First-principles data

Cl5 O6 Si2 Sm3 in C2/m, monoclinic was studied in r2SCAN, where its energy separation between the two highest valence bands equals 0.00 eV. Cd1 Rb2 S4 Th1 in P2/m, monoclinic was studied in r2SCAN+rVV10, where its energy separation between the two highest valence bands equals 0.32 eV. Cu2 Ga2 S3 Se1 in C2, monoclinic was studied in r2SCAN, where its energy separation between the two highest valence bands equals 0.07 eV. Br1 Hf1 I5 Tl2 in I4mm, tetragonal was studied in r2SCAN+rVV10, where its energy separation between the two highest valence bands equals 0.00 eV. Au1 Nb1 Rb2 S4 in Fddd, orthorhombic was studied in r2SCAN+rVV10, where its energy separation between the two highest valence bands equals 0.35 eV. F2 P1 S4 Tl5 in Amm2, orthorhombic was studied in r2SCAN+rVV10, where its energy separation between the two highest valence bands equals 0.24 eV. Au1 Ce1 Rb1 S3 in Cmcm, orthorhombic was studied in r2SCAN+rVV10, where its energy separation between the two highest valence bands equals 0.02 eV. As1 Ba4 Bi1 O1 in Cmcm, orthorhombic was studied in r2SCAN+rVV10, where its energy separation between the two highest valence bands equals 0.00 eV. C15H12F2O2 in P-1, triclinic was studied in r2SCAN+rVV10, where its energy separation between the two highest valence bands equals 0.02 eV. Rb2H4TeO6 in C2/c was studied in r2SCAN+rVV10, where its energy separation between the two highest valence bands equals 0.00 eV. Al1 S5 Sb1 Sr2 in Cmc21, orthorhombic was studied in r2SCAN, where its energy separation between the two highest valence bands equals 0.05 eV. Cd1 N2 Se2 Th2 in P42/nmc, tetragonal was studied in r2SCAN, where its energy separation between the two highest valence bands equals 0.00 eV. Within r2SCAN, alpha-PbO2-type GeO2 in Pbcn is found to have an energy separation between the two highest valence bands of 0.02 eV. Within r2SCAN+rVV10, NaPb2InCl6 in R3 is found to have an energy separation between the two highest valence bands of 0.93 eV. Cu1 Pb1 S2 Sc1 Se1 in Cmcm, orthorhombic was studied in r2SCAN, where its energy separation between the two highest valence bands equals 0.10 eV. Within r2SCAN+rVV10, K1 S2 Y1 in R-3m, rhombohedral is found to have an energy separation between the two highest valence bands of 0.00 eV. Within r2SCAN, cubic perovskite rubidium magnesium fluoride in Pm-3m, cubic is found to have an energy separation between the two highest valence bands of 0.00 eV. Within r2SCAN, C2 N7 O6 Rb1 in P-1, triclinic is found to have an energy separation between the two highest valence bands of 0.05 eV. Ho2 Pb1 S4 in Pnma, orthorhombic was studied in r2SCAN, where its energy separation between the two highest valence bands equals 0.00 eV. LiPdGaO4 in Imma was studied in r2SCAN, where its energy separation between the two highest valence bands equals 0.06 eV. Ge1 Na2 O6 Rh2 in C2/m, monoclinic was studied in r2SCAN, where its energy separation between the two highest valence bands equals 0.02 eV. Within r2SCAN+rVV10, RbMgAsCl6 in P312 is found to have an energy separation between the two highest valence bands of 0.89 eV. magnesium metaphosphate in C2/c, monoclinic was studied in r2SCAN, where its energy separation between the two highest valence bands equals 0.04 eV. Within r2SCAN, rhombohedral dysprosium oxyfluoride is found to have an energy separation between the two highest valence bands of 0.41 eV.